Calculated properties

* Mo(acac)3-based thermal ALD of molybdenum on molybdenum (110) with CH<sub>3</sub>CH<sub>2</sub>OH as the reactant gas, doses: 10 Pa for 2 s then 100 Pa for 10 s, with 5 s purges, acac: acetylacetonate: a mean-field microkinetic model on RPBE//rev-vdW-DF2 (worse than guessing on published processes) (remark: this model missed its lab check; the precursor already loosens a ligand as it lands; the model has no sink for the precursor's carbon, so any that stays limits growth; no growth of Mo, with solid C favoured; that may be false, as this functional puts deposition too far uphill) net Mo growth per cycle (300 °C) 0.00 atoms/nm²